First-principles data

H diffusion into the stepped Rh(211) surface, the most weakly bound atom of an adsorbed layer of 15.5 H atoms/nm² (11 per cell), with the others left on the surface, from its most stable site up to 2.15 Å deep to that 2.15 to 4.3 Å deep / BEEF-vdW on rescaled rev-vdW-DF2 geometries (remark: not checked against measurements) / E_a (overall, without ZPE) 0.41 eV
LiF(100), ligand transfer F* + BF2Cl → Cl* + BF3, which hands Cl to a top Li atom (originally bonded to 5 F), 1.18 nm² cell / rev-vdW-DF2//r2SCAN+rVV10 (remark: r2SCAN+rVV10 missed its lab check on barriers; a lower path may exist; the product has a lower form; the saddle may be that of another motion) / largest cumulative energy rise from any state to a later one on the reaction and desorption pathway 1.99 eV
α-cristobalite SiO2(101) with 4.9 single silanols per nm², etch step (*O)3Si(OH) + HF(g) + NH3(g) → (*O)2SiF(OH) + *OH + NH3(g) (HF breaking the Si-O back bond, with NH3 as the proton's relay), 1.63 nm² cell / ωB97M-V//r2SCAN+rVV10 with a CCSD(T) cluster correction (remark: r2SCAN+rVV10 missed its lab check on barriers; a barrierless path may exist; a better way to the gas may need less; a higher saddle may lie on the way; other bonds change too; the saddle covers only a later part of the step) / largest cumulative energy rise from any state to a later one on the reaction and desorption pathway 1.51 eV
near-surface diffusion of atomic F into the Ti(0001) slab, 1.9 F atoms/nm², from its most stable site on the surface to that up to 2.15 Å deep / BEEF-vdW on rescaled rev-vdW-DF2 geometries (remark: not checked against measurements; magnetic, but relaxed without spin) / E_a (overall, without ZPE) 2.82 eV
unpassivated, adsorbate-free Si(001) surface, 2×1, reaction InCl3(g) → InCl2* + Cl* (dissociative adsorption; the two halves go to neighbouring atoms of two dimers in one row) at whichever two nearby dimer atoms give the lowest path (bare Si and bare Si), 2.36 nm² cell / rev-vdW-DF2//r2SCAN+rVV10 (remark: r2SCAN+rVV10 missed its lab check on barriers; a barrierless path may exist; a higher saddle may lie on the way; a lower path may exist; a state with two lone dangling bonds may have a lower, spin-polarized form; other bonds change too; the saddle covers only a later part of the step; the saddle may be that of another motion) / energetic span of the reaction path (largest rise from any state to a later one) 0.09 eV
O migration toward the interior of RuAl at its Al/Ru-terminated (110) facet, the most weakly bound atom of an adsorbed layer of 5.3 O atoms/nm² (4 per cell), with the others left on the surface, from its most stable site on the surface to that up to 2.15 Å deep / BEEF-vdW on rescaled rev-vdW-DF2 geometries (remark: not checked against measurements) / E_a (overall, without ZPE) 1.69 eV
outward B diffusion at W(100), 1.2 B atoms/nm², from its most stable site 2.15 to 4.3 Å deep to that up to 2.15 Å deep / BEEF-vdW on rescaled rev-vdW-DF2 geometries (remark: not checked against measurements; a lower route may have been missed) / E_a (overall, without ZPE) 1.82 eV
hydroxylated wurtzite ZnO(10-10), with 3.0 terminal OH, 3.0 bridging OH and 3.0 H2O per nm², etch step *Zn + *OH + HI(g) → *Zn-I + H2O(g) (HI turning OH into H2O), 1.34 nm² cell / rev-vdW-DF2//r2SCAN+rVV10 (remark: not checked against measurements; no saddle was found; the barrier from the intact adsorbed state is unknown) / max(E_later − E_earlier) over all pairs of states on the reaction pathway, desorption included 0.03 eV
bare cubic TaN(100), distorted, etch step *NH2 + *NH → *N + NH3(g) (NH3 forming from NH2 and a neighbouring NH; once the site has reacted with 3 HCl), 1.54 nm² cell / r2SCAN+rVV10 (remark: not checked against measurements; a better way to the gas may need less; a higher saddle may lie on the way; other bonds change too; the ideal slab's distortion is peculiar to this cell; the initial surface may have a lower form; the reference surface relaxed to a lower form; the saddle covers only a later part of the step) / largest cumulative energy rise from any state to a later one on the reaction and desorption pathway 2.05 eV
F migration (inward) at TaSi2(10-12) (Si termination), the most weakly bound atom of an adsorbed layer of 9.8 F atoms/nm² (10 per cell), with the others left on the surface, from its most stable site on the surface to that up to 2.15 Å deep / BEEF-vdW on rescaled rev-vdW-DF2 geometries (remark: not checked against measurements; the layer reconstructs the surface, and other reconstructions may be lower; metastable, as a structure with a displaced host atom lies lower; a lower minimum on the outer side makes the barrier from there higher; the saddle leads to a state with another adatom moved) / E_a (overall, without ZPE) 3.30 eV
inward F diffusion at Al-terminated θ-CuAl2(001), the most weakly bound atom of an adsorbed layer of 5.5 F atoms/nm² (4 per cell), with the others left on the surface, from its most stable site on the surface to that up to 2.15 Å deep / rev-vdW-DF2 (remark: not checked against measurements; the saddle leads to a state with another adatom moved) / E_a (overall, without ZPE) 1.85 eV / ZPE(TS) − ZPE(IS) -0.02 eV
O migration (inward) at IrSi(011) (Si termination), axes b < a < c, the most weakly bound atom of an adsorbed layer of 5.1 O atoms/nm² (4 per cell), with the others left on the surface, from its most stable site on the surface to that up to 2.15 Å deep / BEEF-vdW on rescaled rev-vdW-DF2 geometries (remark: not checked against measurements; the layer reconstructs the surface, and other reconstructions may be lower; metastable, as a structure with a displaced host atom lies lower; a whole plane shifted sideways, so it may depend on the slab's size; the saddle leads to a state with another adatom moved) / E_a (overall, without ZPE) 1.27 eV
OH-terminated α-Al2O3(0001) with a bridging-OH coverage of 15.3 per nm², reaction O-H* + Ta(NtBu)(NEt2)3 → O-Ta(NtBu)(NEt2)2* + HNEt2 (first ligand exchange), 1.37 nm² cell / RPBE//r2SCAN+rVV10 (remark: r2SCAN+rVV10 missed its lab check on barriers; includes a rearrangement after desorption) / max(E_j − E_i) over all states i and later states j of the reaction path, including the desorbed state 3.16 eV
hydroxylated rutile SnO2(110) (4.7 terminal OH nm⁻², 4.7 bridging OH nm⁻²), reaction O-H* + Ga(NMe2)3 → O-Ga(NMe2)2* + HNMe2 (first ligand exchange), 1.29 nm² cell / rev-vdW-DF2//r2SCAN+rVV10 (remark: r2SCAN+rVV10 missed its lab check on barriers; no saddle was found; sensitive to the slab's thickness; the barrier from the intact adsorbed state is unknown; the path ends above the lowest product, and the step's own rise may be far lower) / max(E_j − E_i) over all states i and later states j of the reaction path, including the desorbed state 1.60 eV
C migration (outward) at Al3Ti(110) (Al termination), 1.4 C atoms/nm², from its most stable site 2.15 to 5 Å deep to that up to 2.15 Å deep / BEEF-vdW on rescaled rev-vdW-DF2 geometries (remark: not checked against measurements; a whole plane shifted sideways, so it may depend on the slab's size) / E_a (overall, without ZPE) 1.80 eV
(010) surface of YF3, ligand transfer F* + BCl3 → Cl* + BFCl2, which hands Cl to a top Y atom (originally bonded to 8 F), 1.66 nm² cell / RPBE//r2SCAN+rVV10 (remark: r2SCAN+rVV10 missed its lab check on barriers; a lower path may exist; a more strongly bound state lies off this path; the saddle may be that of another motion) / largest cumulative energy rise from any state to a later one on the reaction and desorption pathway 0.52 eV